First-principles data

SnS2 (R-3m)
functional: r2SCAN+rVV10
root-mean-square displacement of Sn along one axis at 0 K: 0.039 Å
root-mean-square displacement of S along one axis at 0 K: 0.051 Å

FePtSbO6 (P-31c), at 600 K
functional: r2SCAN+U
third-order force as a percentage of the second-order force for classical thermal displacements: 17
four-phonon share of heat-carrying phonon scattering in per cent: 7
percentage of lattice thermal conductivity from wave-like tunnelling: 10

SrAg2GeSe2S2 (C2)
functional: DFT (r2SCAN)
remark: signs depend on the cell's orientation
piezoelectric strain tensor component d14: 8.0 pC/N
piezoelectric strain tensor component d16: -3.5 pC/N
piezoelectric strain tensor component d21: 3.9 pC/N
piezoelectric strain tensor component d22: 1.3 pC/N
piezoelectric strain tensor component d23: -12.0 pC/N
piezoelectric strain tensor component d25: 33.5 pC/N

TiFeIrGa (F-43m), at 600 K
functional: DFT (r2SCAN)
frequency at 50% cumulative lattice thermal conductivity for 100 nm grains: 96 1/cm
frequency at 90% cumulative lattice thermal conductivity for 100 nm grains: 222 1/cm

ZnNiGaO4 (C2/c), T/K = 600
functional: r2SCAN+U
phononic part of the thermal conductivity for heat flow along the crystallographic a axis: 11 W/(m K)
b-axis lattice thermal conductivity: 10 W/(m K)
c-axis lattice thermal conductivity: 11 W/(m K)

CuCr2O6 (P-1)
functional: r2SCAN+U and HSE06
highest LO frequency of the IR-active modes: 1004 1/cm

La3NbO7 (C2221)
functional: DFT (r2SCAN)
remark: signs depend on the cell's orientation
d14 (SHG): 0.03 pm/V

CaY2Si2S8 (Cc)
functional: DFT (r2SCAN)
root-mean-square displacement of Ca along one axis at 298 K: 0.138 Å
root-mean-square displacement of Y along one axis at 298 K: 0.112 Å
root-mean-square displacement of Si along one axis at 298 K: 0.107 Å
root-mean-square displacement of S along one axis at 298 K: 0.120 Å

BaAu2SnS4 (C2221)
functional: r2SCAN+rVV10
average on-site force constant of Ba: 52 N/m
average on-site force constant of Au: 122 N/m
average on-site force constant of Sn: 214 N/m
average on-site force constant of S: 133 N/m

BaGa2Te2S2 (Cccm), T/K = 300
functional: r2SCAN+rVV10
median phonon group velocity (heat-carrying modes, κ_max direction): 1.5 km s⁻¹
κ-weighted median phonon lifetime for transport along the most conductive direction: 7.4 ps

BaSrMgSi2O7 (P21), T/K = 600
functional: DFT (r2SCAN)
third-order force as a percentage of the second-order force for classical thermal displacements: 21
four-phonon share of heat-carrying phonon scattering in per cent: 14
percentage of lattice thermal conductivity from wave-like tunnelling: 37

La4O4SeS2 (Amm2)
functional: DFT (r2SCAN)
low-frequency dielectric constant: 17.4

Sc3AsS2 (Immm)
functional: DFT (r2SCAN)
electron–phonon mass-enhancement parameter λ: 0.42
relative contribution of the three lowest phonon branches to λ: 18 %
superconducting transition temperature: 0.62 K
superconducting critical temperature T_c (anisotropic calculation): 0.74 K
critical temperature T_c estimated with McMillan's equation: 0.70 K
Allen–Dynes T_c: 0.71 K

Y2WO6 (P212121)
functional: DFT (r2SCAN)
remark: signs depend on the cell's orientation
piezoelectric strain tensor component d14: 2.8 pC/N
piezoelectric strain tensor component d25: 10.7 pC/N
piezoelectric strain tensor component d36: -1.5 pC/N

ZrTiF6 (R-3m)
functional: r2SCAN+U and HSE06
highest LO frequency of the IR-active modes: 629 1/cm

Fe6Ge5 (C2/m), T/K = 600
functional: DFT (r2SCAN)
frequency below which phonons contribute 50% of κ_L: 59 1/cm
frequency below which phonons contribute 90% of κ_L: 178 1/cm

CsBePO4 (Pnma), holes
functional: HSE06 with spin–orbit coupling
S (600 K, doping 1e+18 cm⁻³): 711 μV K⁻¹
S (600 K, doping 1e+19 cm⁻³): 513 μV K⁻¹
S (600 K, doping 1e+20 cm⁻³): 314 μV K⁻¹
S (600 K, doping 1e+21 cm⁻³): 122 μV K⁻¹

Nb2Cr3Al (R-3m)
functional: DFT (r2SCAN)
ħω_ph at 50% of cumulative ρ(77 K): 20 meV

CdZnSi2As4 (I-4), electrons
functional: HSE06 with spin–orbit coupling
(PF/τ)_max (300 K, abs(S) ≥ 100 μV/K): 7.5 ×10¹⁰ W/(m K² s)
(PF/τ)_max (600 K, abs(S) ≥ 100 μV/K): 52 ×10¹⁰ W/(m K² s)

tellurite (TeO2), mobile electrons
functional: r2SCAN with spin–orbit coupling
S (600 K, doping 1e+18 cm⁻³): -652 μV K⁻¹
S (600 K, doping 1e+19 cm⁻³): -454 μV K⁻¹
S (600 K, doping 1e+20 cm⁻³): -261 μV K⁻¹
S (600 K, doping 1e+21 cm⁻³): -103 μV K⁻¹

Sr2ScSbO6 (P21/c), electrons
functional: r2SCAN with spin–orbit coupling
maximum PF/τ at 300 K: 9.1 ×10¹⁰ W/(m K² s)
maximum PF/τ at 600 K: 26 ×10¹⁰ W/(m K² s)
maximum PF/τ at 900 K: 45 ×10¹⁰ W/(m K² s)

α-GeTe, Te 3d5/2 core level
functional: hybrid DFT (HSE06)
binding energy relative to the valence band maximum: 569.69 eV

Ag3BiCd2O6 (C2/m)
functional: r2SCAN with spin–orbit coupling
remark: The undoped crystal's own electrons and holes change the coefficient by 10 μV/K or more up to 10²¹ per cm³ at 300 K, up to 10²¹ at 600 K and up to 10²¹ at 900 K, and the second set's often at heavier doping and lower temperature too. Those values, of which some even have their sign reversed, hang on the overlap, and on giving electrons and holes the same relaxation time. r2SCAN can close a real gap. HSE06 gives these bands a gap of 0.76 eV
σ/τ (no doping, third principal direction, T = 300 K): 4.0 ×10¹⁸ per Ω m s
σ/τ (no doping, third principal direction, T = 600 K): 8.0 ×10¹⁸ per Ω m s
σ/τ (no doping, third principal direction, T = 900 K): 12 ×10¹⁸ per Ω m s

C6H8AgIN2 (P-1), mobile electrons
functional: HSE06 with spin–orbit coupling
S (600 K, doping 1e+18 cm⁻³): -677 μV K⁻¹
S (600 K, doping 1e+19 cm⁻³): -478 μV K⁻¹
S (600 K, doping 1e+20 cm⁻³): -281 μV K⁻¹
S (600 K, doping 1e+21 cm⁻³): -94 μV K⁻¹

Sc8Te (P-62m)
functional: DFT (r2SCAN)
electron–phonon mass-enhancement parameter λ: 0.38
relative contribution of the three lowest phonon branches to λ: 25 %
superconducting transition temperature: 0.18 K
superconducting critical temperature T_c (anisotropic calculation): 0.29 K
critical temperature T_c estimated with McMillan's equation: 0.20 K
Allen–Dynes T_c: 0.21 K

Ta3AlC2 MAX phase
functional: DFT (r2SCAN)
linear thermal expansion coefficient α_a at 300 K: 6.5 ×10⁻⁶ K⁻¹
axial thermal expansivity (1/b)(db/dT) at 300 K: 6.5 ×10⁻⁶ K⁻¹
c-axis CTE at 300 K: 4.1 ×10⁻⁶ K⁻¹

Mg2HgZn2Se5 (I-4m2)
functional: r2SCAN and r2SCAN+rVV10
low-frequency dielectric constant: 10.6

Sr3ScIrO6 (R-3c), at 300 K
functional: DFT (r2SCAN)
κ_L ∥ a (within one 100 nm grain): 3.6 W/(m K)
b-axis lattice thermal conductivity of a single 100 nm grain: 3.6 W/(m K)
κ_L along c in a single 100 nm grain: 6.7 W/(m K)

Ag4HfTe4 (I-42m), mobile electrons
functional: HSE06 with spin–orbit coupling
S (300 K, doping 1e+18 cm⁻³): -590 μV K⁻¹
S (300 K, doping 1e+19 cm⁻³): -393 μV K⁻¹
S (300 K, doping 1e+20 cm⁻³): -204 μV K⁻¹
S (300 K, doping 1e+21 cm⁻³): -48 μV K⁻¹

CaFe3O(PO4)3 (P21/m)
functional: r2SCAN+U and HSE06
frequency of the strongest IR mode: 1074 1/cm
maximum IR mode intensity: 2489 km/mol
sum of infrared (IR) band intensities: 18606 km/mol
highest LO frequency of the IR-active modes: 1244 1/cm

LiSmO2 (P21/c)
functional: hybrid DFT (HSE06)
high-frequency dielectric constant ε_∞: 3.84
refractive index (RI): 1.96
refractive index anisotropy (Δn): 0.020
R (below E_g): 0.105
electronic polarizability volume: 5.48 Å³ per formula unit

Ag2BeSnSe4 (I-42m)
functional: r2SCAN+rVV10
Se c-axis RMS displacement at 298 K: 0.121 Å
√⟨u_⊥c²⟩ of Se at 298 K: 0.129 Å